With ωB97M(2)//PBE0-D3(BJ), we obtain for the gas-phase reaction TiEt → Ti + Et (remark: a ground state's spin is unsure) a ΔH_diss(298 K) of the bond of 178.8 kJ/mol.

With PBE0-D3(BJ), we obtain for the gas-phase reaction VF3 → VF2 + F a ΔH_diss(298 K) of the bond of 490.8 kJ/mol and a ΔS_rxn at 298 K and 1 bar of 121 J/(mol K).

Calculations on the gas-phase reaction SeMe(nPr) → SeMe + nPr with CCSD(T)//PBE0-D3(BJ) yield a ΔH_diss(298 K) of the bond of 260.0 kJ/mol.

With r²SCAN-D4//PBE0-D3(BJ), we obtain for the gas-phase reaction Ag(OMe) → Ag + OMe (remark: not checked against measurements) a ΔH_diss(298 K) of the bond of 161.9 kJ/mol.

Calculations on the gas-phase reaction TaF5(thf) → TaF5 + THF (thf: tetrahydrofuran) with r²SCAN-D4//PBE0-D3(BJ) (remark: not checked against measurements) yield a ΔH_diss(298 K) of the bond of 117.5 kJ/mol.

Calculations on the gas-phase reaction SiMe(OMe)3 → Si(OMe)3 + Me with ωB97M(2)//PBE0-D3(BJ) yield a ΔH_diss(298 K) of the bond of 412.1 kJ/mol.

With CCSD(T)//PBE0-D3(BJ), we obtain for the gas-phase reaction TaCl4(acac) → TaCl4 + acac (acac: acetylacetonato) (remark: not checked against measurements) a ΔH_diss(298 K) of the bond of 417.1 kJ/mol.

With CCSD(T)//PBE0-D3(BJ), we obtain for the gas-phase reaction Te(nPr)Cl → TeCl + nPr (remark: spin-orbit coupling is treated only roughly) a ΔH_diss(298 K) of the bond of 221.9 kJ/mol.

Calculations on the gas-phase reaction Mo(O)Me4 → Mo(O)Me3 + Me with ωB97M-V//PBE0-D3(BJ) yield a ΔH_diss(298 K) of the bond of 131.0 kJ/mol, a Gibbs free energy of reaction at 298 K and 1 bar of 77 kJ/mol, a Gibbs free energy of reaction at 500 K and 1 bar of 41 kJ/mol and a Gibbs free energy of reaction at 700 K and 1 bar of 5 kJ/mol.

Calculations on the gas-phase reaction ZnCl2(OH2) → ZnCl2 + H2O with CCSD(T)//PBE0-D3(BJ) (remark: not checked against measurements) yield a ΔH_diss(298 K) of the bond of 57.4 kJ/mol.

Calculations on the gas-phase reaction AuMe3(NMe3) → AuMe3 + NMe3 with PBE0-D3(BJ) (remark: this method missed its lab check) yield a ΔH_diss(298 K) of the bond of 111.9 kJ/mol and a ΔS_rxn at 298 K and 1 bar of 178 J/(mol K).

Calculations on the gas-phase reaction V(iPr)4 → V(iPr)3 + iPr with r²SCAN-D4//PBE0-D3(BJ) yield a ΔH_diss(298 K) of the bond of 182.9 kJ/mol.

With ωB97M(2)//PBE0-D3(BJ), we obtain for the gas-phase reaction Zn(nPr)2 → Zn(nPr) + nPr (remark: the same calculation in ωB97M-V missed its lab check) a ΔH_diss(298 K) of the bond of 290.3 kJ/mol.

Calculations on the gas-phase reaction InCl(NMe2)2 → InCl(NMe2) + NMe2 with CCSD(T)//PBE0-D3(BJ) (remark: not checked against measurements; a structure keeps a stray imaginary mode) yield a ΔH_diss(298 K) of the bond of 223.2 kJ/mol.

Calculations on the gas-phase reaction BiF3 → BiF2 + F with ωB97M-V//PBE0-D3(BJ) (remark: not checked against measurements) yield a ΔH_diss(298 K) of the bond of 426.8 kJ/mol, a Gibbs free energy of reaction at 298 K and 1 bar of 385 kJ/mol, a Gibbs free energy of reaction at 500 K and 1 bar of 357 kJ/mol and a Gibbs free energy of reaction at 700 K and 1 bar of 328 kJ/mol.

Calculations on the gas-phase reaction SbCl2(NMe2) → SbCl2 + NMe2 with CCSD(T)//PBE0-D3(BJ) (remark: not checked against measurements) yield a ΔH_diss(298 K) of the bond of 240.7 kJ/mol.